crystal & case & theory & remark & As 3d core-level binding energy shift from the defect-free crystal [eV] \\
\hline
GaAs (gallium monoarsenide) & copper-for-gallium substitution next to a sulfur-for-arsenic substitution, charge -1, atom: As with 1 Cu at 2.37 Å and 3 Ga at 2.42 to 2.43 Å, 2.4 Å from the defect & PBEsol ΔSCF on r²SCAN geometries & such values missed their lab check; one k-point can split like atoms by about 0.3 eV & -0.62 \\